We ran DFT-r2SCAN on CsBaSr2Ge4 in No. 35 (remark: the magnetic order is undecided) and found that its magnetization M is 0.0 Bohr magnetons per atom.
We ran DFT-r2SCAN on the (001) surface of NaWO3 in P-1 and found that its specific surface energy is 0.4 J/m².
We ran r2SCAN+rVV10 on the (101) face of ZnIn2GeP4 in No. 121 and found that its specific surface energy is 1.0 J/m².
We ran DFT-r2SCAN on the (110) surface of Ir2TaO6 in P42/mnm and found that its work function is 5.7 eV.